Computed values

- Mg3Pd4Bi (Im-3m): r²SCAN width of the spectral range with hyperbolic behavior 0.00 eV, metric chroma (C*) 18, perceptual lightness L* 82, colour coordinate a* 8, CIE b* 16, minimum plasma energy over polarizations 6.03 eV